DFT results

CaNi2 in P63/mmc, (10-10) surface, 13.0 Å film by GGA-PBEsol => vacuum work function 2.88 eV
Y2CuAl3 in P3m1, (11-20) surface, 6.6 Å film by BEEF-vdW => vacuum work function 4.05 eV
tetrataenite (FeNi), (110) surface, 3.5 Å film by GGA-PBEsol => vacuum work function 4.74 eV
MgY2 in Cmcm, (001) surface, 5.4 Å film by r2SCAN+D3(BJ)-ATM => vacuum work function 3.28 eV
FePd3Cu in Cmcm, (100) surface, 3.9 Å film by GGA-PBEsol => vacuum work function 5.04 eV
Nb2W2Mo in Fmm2, (010) surface, 6.8 Å film by r2SCAN+rVV10 => vacuum work function 4.84 eV
hexagonal close-packed Ru, (10-11) surface, 4.1 Å film by GGA-PBEsol => vacuum work function 5.07 eV [expt.: Ru (hcp, P63/mmc): work function = 4.52 eV (photoelectric)]
Au4Cu3 in I4/mmm, (100) surface, 5.8 Å film by GGA-PBEsol => vacuum work function 4.85 eV
LiInSe2 in R-3m, (10-10) surface, 11.2 Å film by OFR2 => vacuum work function 5.29 eV
MgMnPd6 in I4mm, (100) surface, 9.7 Å film by AM05 => vacuum work function 4.52 eV
Pd2Ga2Al, (10-10) thin film, about 11 Å thick (on the ordered crystal's own axes), with Sn for the outermost Ga by HSEsol => vacuum work function 4.63 eV
MgYPdAu, (110) thin film, about 12 Å thick, with Cu for the outermost Au by HSE => vacuum work function 3.23 eV